Computed values

SrMgGe4 (space group P6/mmm) / HSE06 (remark: doubtful: it includes the strain energy of another functional's geometry) / ΔH_f -0.1 eV atom⁻¹
HgCd2S2Se (space group I4mm) / MACE-MPA-0 (machine-learned potential) / ΔH_f -0.3 eV atom⁻¹
CsNa2P (space group R3m) / RPA@r2SCAN / ΔH_f -0.4 eV atom⁻¹
SrEuGa8 (space group C2/m) / r2SCAN (remark: doubtful: it includes the strain energy of another functional's geometry) / ΔH_f -0.5 eV atom⁻¹
Hf3ZrSb2As2 (space group P-3m1), P-3m1 order with 20% unlike pairs / optPBE-vdW (remark: doubtful: it includes the strain energy of another functional's geometry) / ΔH_f -0.8 eV atom⁻¹
lanthanum orthotantalate (LaTaO4) (space group Pbca) / optB88-vdW (remark: doubtful: it includes the strain energy of another functional's geometry) / ΔH_f -3.5 eV atom⁻¹
In4NP2As (space group Pm) / r2SCAN / ΔH_f -0.2 eV atom⁻¹
CCl3F3Si (space group C2/m) / r2SCAN+rVV10+SOC / ΔH_f -1.6 eV atom⁻¹
MgPt2Al (space group P4/mmm) / r2SCAN / ΔH_f -1.0 eV atom⁻¹
Ni3AgSn3 (space group Cm) / PBEsol / ΔH_f -0.1 eV atom⁻¹
PbCdS2 (space group P3m1) / PBEsol / ΔH_f -0.4 eV atom⁻¹
Ti2Cr2N3 (space group I4/mmm) / PET-OMat-S (machine-learned potential) / ΔH_f -1.1 eV atom⁻¹
Zn3Se2Te (space group P3m1) / PBEsol / ΔH_f -0.6 eV atom⁻¹
chalcopyrite copper indium ditelluride / PBEsol / ΔH_f -0.2 eV atom⁻¹; vs expt.: formation enthalpy -107.1 kJ/mol
Co2PtCu4 (space group P1) / MACE-MPA-0 (machine-learned potential) / ΔH_f 0.0 eV atom⁻¹
KNaZnCdSbP (space group P3m1) / r2SCAN+D3(BJ) (remark: doubtful: it includes the strain energy of another functional's geometry) / ΔH_f -0.4 eV atom⁻¹
ordered Zn0.5Hg0.5Se (space group P-4m2) / PET-OMat-S (machine-learned potential) / ΔH_f -0.4 eV atom⁻¹
Pd3Cu3Sn2 (space group Pmmm) / PBEsol / ΔH_f -0.3 eV atom⁻¹
D022 NbPd3 (space group I4/mmm) / HSE06 (remark: doubtful: it includes the strain energy of another functional's geometry) / ΔH_f -0.6 eV atom⁻¹
TiTaO4 (space group P2/c) / r2SCAN / ΔH_f -3.2 eV atom⁻¹
Co4AuSn5 (space group P4/mmm) / SevenNet-l3i5 (machine-learned potential) / ΔH_f 0.1 eV atom⁻¹
MgGe3S2Se2 (space group R-3m) / HSE06 (remark: doubtful: it includes the strain energy of another functional's geometry) / ΔH_f -0.5 eV atom⁻¹
Ta6NiPt (space group Pm-3) / MS-PBEl (remark: doubtful: it includes the strain energy of another functional's geometry) / ΔH_f -0.3 eV atom⁻¹
TaMo2Si2C5 (space group P3m1) / PET-OMAD-S (machine-learned potential) / ΔH_f 0.2 eV atom⁻¹
AgCuZnSiS4 (space group I-4) / PBEsol / ΔH_f -0.5 eV atom⁻¹
Rb2K2CdP2 (space group R-3m) / PBEsol+D3 / ΔH_f -0.4 eV atom⁻¹
CoNi2Li (space group P4/mmm) / PBEsol / ΔH_f 0.0 eV atom⁻¹
Pt5S3Se6Te (space group P3m1) / HSE06 (remark: doubtful: it includes the strain energy of another functional's geometry) / ΔH_f -0.4 eV atom⁻¹
Sc2Sb2STe5, sheet / SevenNet-0 (machine-learned potential) / ΔH_f -0.8 eV atom⁻¹
FeCuS3 (space group R-3) / HSE06 (remark: doubtful: it includes the strain energy of another functional's geometry) / ΔH_f 0.0 eV atom⁻¹
ZnSi2O5 (space group C2/c) / HSE06 (remark: doubtful: it includes the strain energy of another functional's geometry) / ΔH_f -2.5 eV atom⁻¹
MoCu2 (space group I4/mmm) / optB88-vdW / ΔH_f 0.2 eV atom⁻¹